First-principles data

GGA-PBEsol predicts that Ti adatom on Ti(0001), 1.5% biaxial compression has a minimum adatom–Ti distance in the ground-state adsorption geometry of 2.20 angstrom, a perpendicular height over the clean surface's highest atom, in the most favorable site of 1.80 angstrom and a magnitude of the Hirshfeld atomic spin population N↑ − N↓ of the adatom at the minimum-energy site of 1.12 μB.